DFT results

Compound  Case  Theory  Remark  Shortest Ge-H bond distance [angstrom]  Distance from Ge to its farthest bonded H neighbor [angstrom]  Germanium–silicon bond distance to the surface [angstrom]  Germanium–titanium bond distance to the surface [angstrom]  z coordinate relative to the highest non-hydrogen atom of the slab without adsorbate [angstrom]
bare TiSi₂ (001) substrate (C54 phase)  Ge atom (bonded to 4 H, and to 2 Si and 2 Ti of the surface) of intact adsorbed GeH4, surface concentration Γ = 0.64 nm⁻²  r²SCAN+rVV10  the thin slab distorts; the surface is metastable, as it has a lower form; partly dissociated, with a bond stretched by over 18%; at best metastable, as a reacted form is lower  1.54  1.80  2.68  2.99  2.0